Computed values

We ran r²SCAN+rVV10 on Ag1 Bi2 Te4 (space group R-3m, no. 166) and found that its volume is 31.1 Å3/atom.

When Nb1 Ni2 O5 (space group P-1, no. 2) is calculated with r²SCAN+U, the volumetric mass density is 5.34 g/cm³ and the energy above the convex hull of competing phases is 150 meV atom⁻¹.

We ran r²SCAN+rVV10 on O18 Pb5 Sn1 Ti6 (space group P4mm, no. 99) and found that its shear modulus μ is 47 GPa.

When fluorite-type PtGa2 (space group Fm-3m, no. 225) is calculated with r2SCAN meta-GGA, the net magnetization is 0.00 μ_B/atom.